{"formula": "bare amorphous Al2O3", "case": "reaction Ru(EtCp)2 → Ru(EtCp)* + EtCp* (Ru(EtCp)2 = bis(ethylcyclopentadienyl)ruthenium), 1.11 nm² cell, gas at 10 Pa", "xc": "transition-state theory on ωB97M-V//r2SCAN+rVV10", "remark": "r2SCAN+rVV10 missed its lab check on sticking probabilities; includes a rearrangement of the surface; one patch of a glass that a learned potential made; the saddle covers only part of the step", "Arrhenius activation energy for reaction from the adsorbed state (250 °C) [eV]": 2.39, "log10 of the forward rate constant from the adsorbed state (s⁻¹) at 250 °C": -9.2, "log10 of the site-normalized forward reaction rate in s⁻¹ at 250 °C, treating the reaction as irreversible": -9.2}
{"formula": "OH-terminated amorphous SiO2 (4.1 OH nm⁻²)", "case": "reaction O-H* + RuCp2 → O-Ru(C5H5)* + CpH (RuCp2 = bis(cyclopentadienyl)ruthenium) at a full inhibitor layer of bis(dimethylamino)dimethylsilane (bound by SiMe2(NMe2)2 + H* → SiC4H12N* + C2H7N; 2.1 per nm²), 1.45 nm² periodic slab, gas held at 10 Pa", "xc": "transition-state theory on r2SCAN+rVV10", "remark": "not checked against measurements; an unconfirmed saddle; one patch of a glass that a learned potential made; the slab has a lower form; with estimated vibrations", "Arrhenius activation energy for reaction from the adsorbed state (250 °C) [eV]": 2.38, "log10 A (s⁻¹), reaction from the adsorbed state, 250 °C": 11.6, "log10 of the forward rate constant from the adsorbed state (s⁻¹) at 250 °C": -11.4, "log10 k_r (reverse reaction, k_r in s⁻¹) at 250 °C": 6.6, "log10 of the reactive sticking probability at 250 °C": -21.9}